Calculated properties

The (110) facet of KVCl<sub>6</sub> (space group F-43m) (film thickness 13.6 Å) was studied in PBEsol, where its calculated E<sub>g</sub>^dir equals 0.865 eV.
The (11-20) facet of BaIrSbO<sub>6</sub> (space group P312) (film thickness 5.3 Å) was studied in HSE06, where its calculated E<sub>g</sub>^dir equals 2.416 eV and its maximum site-projected spin moment equals 0.000 μ_B.
Within HISS+SOC, the (100) facet of PbSe<sub>2</sub> (space group I4/mcm) (film thickness 12.8 Å) is found to have a calculated E<sub>g</sub>^dir of 0.945 eV.
Within HISS, RbTlS (space group C2/m) is found to have a calculated E<sub>g</sub>^dir of 2.495 eV.